the gas-phase dissociation MoOCl(OMe)⁺ → MoCl(OMe) + O⁺ by ωB97M-V//ωB97X-D3(BJ) (remark: not checked against measurements) -> ΔE of dissociation at 0 K 12.09 eV
gas-phase dissociation SiH(OMe)⁻ → SiH⁻ + OCH3 by ωB97M-V//ωB97X-D3(BJ) (remark: not checked against measurements) -> ΔE of dissociation at 0 K 3.81 eV
formation of the Cl⁺ fragment ion from gaseous MoFCl4⁺ by neutral loss of MoFCl3 by ωB97M-V//ωB97X-D3(BJ) (remark: not checked against measurements) -> ΔE of dissociation at 0 K 5.37 eV
gas-phase dissociation Al(SiMe3)Cl⁻ → AlCl⁻ + SiMe3 by ωB97M-V//ωB97X-D3(BJ) (remark: not checked against measurements) -> ΔE of dissociation at 0 K 2.54 eV
gas-phase dissociation MoCpCl(CO)⁺ → MoCl(CO)⁺ + Cp by ωB97M-V//ωB97X-D3(BJ) (remark: not checked against measurements; a ground state's spin is unsure) -> ΔE of dissociation at 0 K 4.80 eV
gas-phase dissociation HfF(NMe2)⁻ → HfF⁻ + NMe2 by ωB97M-V//ωB97X-D3(BJ) (remark: not checked against measurements) -> ΔE of dissociation at 0 K 4.15 eV
the gas-phase dissociation GeCl3(NMe2)⁻ → GeCl2(NMe2)⁻ + Cl by ωB97M-V//ωB97X-D3(BJ) (remark: not checked against measurements) -> ΔE of dissociation at 0 K 2.08 eV
the gas-phase dissociation BMeEt⁺ → BMe + C2H5⁺ by ωB97M-V//ωB97X-D3(BJ) (remark: not checked against measurements) -> ΔE of dissociation at 0 K 5.15 eV
gas-phase dissociation Ir(CNMe)⁻ → Ir + CNMe⁻ (as loosely held pieces), CNMe: methyl isocyanide by ωB97M-V//ωB97X-D3(BJ) (remark: not checked against measurements; unsure, as CCSD(T) disagrees; includes a large, rough spin-orbit shift) -> ΔE of dissociation at 0 K 3.28 eV
gas-phase dissociation GePhCl3⁺ → GePhCl2 + Cl⁺ by ωB97M-V//ωB97X-D3(BJ) (remark: not checked against measurements) -> ΔE of dissociation at 0 K 7.54 eV
gas-phase reaction SiFBr2I⁻ → SiBr2I + F⁻ by ωB97M-V//ωB97X-D3(BJ) (remark: not checked against measurements) -> ΔE of dissociation at 0 K 4.33 eV
gas-phase dissociation SiH3(OPh)⁺ → SiH3 + OPh⁺ by ωB97M-V//ωB97X-D3(BJ) (remark: not checked against measurements) -> ΔE of dissociation at 0 K 4.31 eV
gas-phase dissociation SiMe(NC4H8)⁺ → SiMe + NC4H8⁺ (rearranged), ligand: pyrrolidino by ωB97M-V//ωB97X-D3(BJ) (remark: not checked against measurements) -> ΔE of dissociation at 0 K 1.74 eV
unimolecular decomposition Ru(OH)3⁻ → OH + Ru(OH)2⁻ in vacuum by ωB97M-V//ωB97X-D3(BJ) (remark: not checked against measurements; a ground state's spin is unsure) -> ΔE of dissociation at 0 K 2.84 eV
Ta(NH2)2⁻(g) → Ta(NH2)(g) + NH2⁻(g) by ωB97M-V//ωB97X-D3(BJ) (remark: not checked against measurements) -> ΔE of dissociation at 0 K 3.94 eV
removal of one neutral fluorine atom from SnH2F2⁺ in vacuum to leave SnH2F⁺ by ωB97M-V//ωB97X-D3(BJ) (remark: not checked against measurements) -> ΔE of dissociation at 0 K 1.32 eV